First-principles data

GGA-PBEsol predicts that Al-site Ge (GeAl) in FeSi-type AlPt (sublattice concentration 1/16) has a substitutional energy of 1.37 eV.

r²SCAN+rVV10 predicts that Hf substituting for Mo (site 2 of 2) in Zn3Mo2O9 (space group P21/m) (1 in 4) (remark: doubtful: it includes the strain energy of another functional's geometry) has a substitutional energy of 1.19 eV.

GGA-PBEsol predicts that Ni-site Au (AuNi) in monoclinic ClHNiO (space group Cm, #8) (sublattice concentration 1/9) has a substitutional energy of 2.40 eV.

PET-OMat-S (machine-learned potential) predicts that Y-site Sc (ScY) (12-fold site) in monoclinic CuInY$_4$ (space group P2$_1$/m, #11) (sublattice concentration 1/16) has a substitutional energy of 0.16 eV.

GGA-PBEsol predicts that Nb-site Hf (HfNb) (next to 1 C and 4 N) in trigonal AlCNNb (space group P3m1, #156) (sublattice concentration 1/12) has a substitutional energy of -0.83 eV.

PET-OMat-S (machine-learned potential) gives Si-site In (InSi) in orthorhombic C$_3$Mo$_4$Si (space group Pmm2, #25) (sublattice concentration 1/4) a substitutional energy of 4.35 eV.

PET-OMat-S (machine-learned potential) gives Pd-site Cu (CuPd) (site 1 of 4) in tetragonal Al$_2$BiPd$_9$ (space group P4/mmm, #123) (sublattice concentration 1/36) a substitutional energy of 0.60 eV.

r²SCAN predicts that Ge-site Cr (CrGe) (6-fold site) in titanite-type CaGe$_2$O$_5$ (space group C2/c, #15) (sublattice concentration 1/8) has a substitutional energy of -0.92 eV.